The (110) surface plane of NbRhTaTi [P4mm, #99] (thickness t = 6.7 Å) was studied in mBEEF, where its theoretical energy band gap equals 0.0 eV.

EuSeS [Cm] was studied in r2SCAN, where its D(E) averaged from about 0.4 eV below to about 0.4 eV above E_F equals 1.173 states/eV per atom, its electron spin polarization in an energy window around E_F equals 88.54 % and its maximum local spin moment equals 6.202 μB.

A neutral vacant Ag site (Va_Ag) in Ag2HgO4 [I41/a, #88] (28-atom supercell) was studied in HSE06, where its theoretical energy separation between the highest filled and lowest empty states equals 0.749 eV, its total magnetic moment per cell equals 3 μB and its maximum local spin moment equals 0.625 μB.

Within HSE06, a neutral vacant C site (Va_C) (site 3 of 5) in C5GeSi6 [Pm, #6] (24-atom supercell) is found to have a D(E) averaged from about 0.4 eV below to about 0.4 eV above E_F of 0.084 states/eV per atom.